Simulation summary

| Crystal | Space group | Method | Lowest optical phonon at the zone centre (negative if imaginary) [cm⁻¹] |
|---|---|---|---|
| trigonal YScCu2Ga2 | P-3m1, trigonal | PET-MAD-S 1.6 (machine-learned potential) | 78.62 |
| trigonal NiRhF6 | P312, trigonal | DFT-PBEsol | 153.8 |
| monoclinic Cs4RuO4 | C2/m, monoclinic | MACE-MPA-0 (machine-learned potential) | 47.87 |
| orthorhombic Pt3Ni4 | Immm, orthorhombic | MEAM (force field) | 65.33 |
| Hf2SSe3 | P21/m | rVV10 | 37.37 |
| GaAl2AsSb2 | I-4m2 | DFT-PBEsol | 54.74 |
| orthorhombic Ti2IrRh | Cmcm, orthorhombic | PET-MAD-S 1.6 (machine-learned potential) | 69.41 |
| Sc4InGaN2 | P-6m2 | DFT-PBEsol | 71.58 |
| triclinic HgPF6Br | P1, triclinic | PET-MAD-S 1.6+D3(BJ) (machine-learned potential) | 32.48 |
| rhombohedral Sn3S4Se2 | R3, rhombohedral | MACE-MPA-0+D3(BJ) (machine-learned potential) | 68.76 |
| orthorhombic Sc2InN | Cmcm, orthorhombic | PET-OMAD-S (machine-learned potential) | 47.01 |
| hexagonal Mn2IrN | P-6m2, hexagonal | MACE-MPA-0 (machine-learned potential) | 125.6 |